Compound, Symmetry, Functional, DOS within ~0.2 eV of EF [states/eV per atom]
NbMo₂C₂N, Amm2, DFT (LDA), 0.199
In3AlN3Sb, Cm, revTPSS, 0.050